Crystal, Case, Method, Remark, Result
monoclinic HfO2, "carbon–tin complex (C_{O}–Sn_{Hf}), 4-coordinate O site, mean O–Hf bond length 2.20 Å, spin-only moments 2 μB (charge 0) and 1 μB (charge -1), charge 0 in a higher-lying local minimum", r2SCAN, one charge is never the lowest (negative U); such values missed their lab check, "reorganization energy in charge state 0, from the optimized geometry of charge state -1 0.90 eV; SHR in charge state 0, from the geometry of charge state -1 25; energy of the effective phonon mode at charge 0, 1D configuration coordinate for the 0/-1 transition 29 meV; reorganization energy in charge state -1, from the optimized geometry of charge state 0 0.94 eV; SHR in charge state -1, from the geometry of charge state 0 25; energy of the effective phonon mode at charge -1, 1D configuration coordinate for the 0/-1 transition 30 meV"
InGaZnO4 in the amorphous phase, "O atom (neighbours Ga at 1.85 Å (which has 4 O), Zn at 1.91 Å (4 O), In at 2.16 Å (5 O); 1.68 Å from the defect) at an O vacancy (charge +2; the missing O was bonded to 1 In, 1 Ga and 2 Zn; nearest metals Zn at 1.9 Å, Ga at 2.0 Å, Zn at 2.4 Å, In at 2.5 Å and Ga at 3.2 Å)", r2SCAN, such values missed their lab check; a learned potential made the glass, NQCC C_Q for ¹⁷O 4.27 MHz; EFG asymmetry parameter η 0.71